- Ti6RhAs2 [No. 189]: r²SCAN (remark: metallic, and in good metals electrons carry most of the heat) bulk modulus divided by modulus of rigidity 1.91, longitudinal wave velocity 6.40 km s⁻¹, transverse elastic wave velocity vt 3.55 km s⁻¹, average acoustic velocity 3.96 km s⁻¹, Debye temperature θD 467 K, κL,min 1.2 W m⁻¹ K⁻¹